Simulation summary

## Zr3PbCs2O8 [R3m]
r2SCAN + SOC results
r2SCAN band gap with spin-orbit coupling: 3.80 eV

## C21H21ClO3Sn [R3]
r2SCAN + SOC results
r2SCAN band gap with spin-orbit coupling: 3.59 eV